First-principles data

At the scalar-relativistic MP2 level, a two-atom system of uncharged B and N in free space (lowest electronic state found, head-on collision, by centre-of-mass energy) (remark: not checked against measurements; less sure, as one determinant describes the pair poorly) shows a distance of closest approach (at 1000 eV) of 0.1889 Å.
At the PBEsol ΔSCF on r2SCAN+rVV10 geometries level, an I atom (bonded to 2 Ru of the surface) of reacted HI (split into I (on Ru) and H (on Ru)) on bare RuAl(110) (coverage 1.00 per nm²) (remark: not checked against measurements; other products may be lower) shows a core-level I 3d5/2 binding-energy shift (relative to I bonded to H in gaseous HI, after adding the adsorbate-free surface's work function) of -3.19 eV.
According to scalar-relativistic r2SCAN, a two-atom system of uncharged Ru and Pb in free space (lowest electronic state found, spin-unrestricted) has a net number of unpaired spins (0.4 Å apart) of 0.00, a net number of unpaired spins (0.45 Å apart) of 2, a net number of unpaired spins (0.6 Å apart) of 0.00, a net number of unpaired spins (0.7 Å apart) of 0.00, a net number of unpaired spins (0.8 Å apart) of 0.00 and a net number of unpaired spins (0.9 Å apart) of 0.00.
According to DFT-r2SCAN, Rhᵢ in 4H-SiC (net spin 2 μB at charge +1 and 1 μB at charge 0, in a metastable form at charge +1) (remark: a lower electronic state was found; the carrier changes its orbital on the way; such barriers missed their lab check, and real ones can be far lower) has a Marcus capture barrier (hole capture at charge 0) of 0.00 eV.